HSE06 predicts that a copper atom occupying a manganese lattice site (Cu_Mn) in FrMnF3 in Pm-3m, No. 221 (1/6 substitution) has a computed largest spacing between adjacent energy levels near the Fermi level of 2.325 eV, a computed E_gap (HOMO-LUMO) of 2.325 eV, a net μ_spin per cell of 4 Bohr magnetons and a maximum local spin moment of 4.524 Bohr magnetons.
HSE12 predicts that a cadmium atom occupying a zinc lattice site (Cd_Zn) in Ag2ZnI4 (silver tetraiodozincate) in Pmn2_1, No. 31 (1/4 substitution) has a computed largest spacing between adjacent energy levels near the Fermi level of 3.545 eV and a computed E_gap (HOMO-LUMO) of 3.545 eV.